Calculated properties

According to transition-state theory on optB88-vdW//r²SCAN+rVV10, the reaction Ru(cymene)(chd·H)* + H2 → Ru(chd·H)(H2)* + cymene (with the co-reactant's H-H bond parted) on a-HfO2:OH (6.7 per nm²) with O-Ru(cymene)(chd·H)* from the O-H* + Ru(cymene)(chd) step (1.19 nm² cell, gas at 10 Pa) (remark: not checked against measurements; a lower path may exist; a structure isn't fully relaxed; crowded by its periodic images; one patch of a glass that a learned potential made; the saddle may be that of another motion; with estimated vibrations) has a log10 of the net turnover frequency in s⁻¹ at 150 °C, neglecting competing reactions of -10.5, a log10 of the net turnover frequency in s⁻¹ at 250 °C, neglecting competing reactions of -7.7, a log10 of the net turnover frequency in s⁻¹ at 350 °C, neglecting competing reactions of -5.8 and a log10 of the net turnover frequency in s⁻¹ at 450 °C, neglecting competing reactions of -4.4.

According to transition-state theory on rev-vdW-DF2//r²SCAN+rVV10, the reaction Hf(NMe2)4 → C8H23HfN4* + H* (by C-H scission, on the surface's metal atoms; Hf(NMe2)4 = tetrakis(dimethylamido)hafnium) at a full inhibitor layer of butanethiol (bound by BuSH → C4H9S* + ½ H2; 5.3 per nm²) on W(110), with half a layer of O in threefold hollows (2×1) (1.70 nm² cell, gas at 10 Pa) (remark: not checked against measurements; from a constrained structure, not a true saddle; the final products' energy is unknown; with estimated vibrations) has a log10 of the net turnover frequency in s⁻¹ at 150 °C, neglecting competing reactions of -50.3, a log10 of the net turnover frequency in s⁻¹ at 250 °C, neglecting competing reactions of -42.1 and a log10 of the net turnover frequency in s⁻¹ at 350 °C, neglecting competing reactions of -36.4.

According to transition-state theory on ωB97M-V//r²SCAN+rVV10, the reaction [C6H6O3P]* + Ru(tmm)(CO)3 → [C6H6O3P]Ru(tmm)(CO)2* + CO (Ru(tmm)(CO)3 = tricarbonyl(trimethylenemethane)ruthenium) at a full inhibitor layer of phenylphosphonic acid (bound by PhPO3H2 + OH* → PC6H6O3* + H2O; 3.4 per nm²), less one molecule per cell, on amorphous SiO2 surface bearing 4.1 OH groups per nm² (1.45 nm² cell, gas at 10 Pa) (remark: not checked against measurements; an unconfirmed saddle; one patch of a glass that a learned potential made; the slab has a lower form; with estimated vibrations) has a log10 of the net turnover frequency in s⁻¹ at 150 °C, neglecting competing reactions of -10.8, a log10 of the net turnover frequency in s⁻¹ at 250 °C, neglecting competing reactions of -8.8 and a log10 of the net turnover frequency in s⁻¹ at 350 °C, neglecting competing reactions of -7.5.

At the transition-state theory on r²SCAN+rVV10 level, the reaction [C6H5O]* + Ru(tmm)(CO)3 → [C6H5O]Ru(tmm)(CO)2* + CO (Ru(tmm)(CO)3 = tricarbonyl(trimethylenemethane)ruthenium) at a full inhibitor layer of phenol (bound by phenol → C6H5O* + ½ H2; 5.6 per nm²), less one molecule per cell, on bare TiN(100) (1.78 nm² cell, gas at 10 Pa) (remark: not checked against measurements; from a constrained structure, not a true saddle; the final products' energy is unknown; with estimated vibrations) shows a log10 of the net turnover frequency in s⁻¹ at 150 °C, neglecting competing reactions of -80.6, a log10 of the net turnover frequency in s⁻¹ at 250 °C, neglecting competing reactions of -65.6 and a log10 of the net turnover frequency in s⁻¹ at 350 °C, neglecting competing reactions of -55.5.